Simulation summary

orthorhombic LaAuOS in Cmme, orthorhombic | vdW-DF2 | volume 21 Å³ per atom
orthorhombic Ta3NbCo2 in Fmm2, orthorhombic | PET-OMat-S (machine-learned potential) | shear modulus (Hill average) 65.53 GPa | Young's modulus (Hill average) 177.9 GPa | Poisson's ratio (Hill average) 0.358 | longitudinal speed of sound in a polycrystal 4.705 km/s | transverse speed of sound in a polycrystal 2.213 km/s | elastic Debye temperature 296.9 K
rhombohedral GaAlSb2 in R3m, rhombohedral, at 2 GPa | HSE12s | theoretical smallest direct gap 1.187 eV
triclinic CuV2O6 in P-1, triclinic, +0.5% uniaxial strain along [001] | rev-vdW-DF2+U | magnetic moment 0.1 μB per atom
tetragonal Al2CTe in I-42d, tetragonal | evGW0@r2SCAN | theoretical band gap 1.5 eV
hexagonal Nb4InC2S in P-6m2, hexagonal | SevenNet-l3i5 (machine-learned potential) | shear modulus (Hill average) 61.94 GPa | Young's modulus (Hill average) 163.9 GPa | elastic constant C11 232.6 GPa | elastic constant C12 105.2 GPa | elastic constant C13 113.4 GPa | elastic constant C33 263.5 GPa
trigonal NbMoSSe3 in P3m1, trigonal | r2SCAN+D3(BJ) | formation energy -0.9 eV per atom
monoclinic Cr2TiNbHf2N6 in C2, monoclinic | LAK | magnetic moment 0.4 μB per atom